Computed values

Al4V3MnY2C2 [Fmmm]
functional: vdW-DF-cx
remark: not the ground state
net magnetic moment: 0.19 μB/atom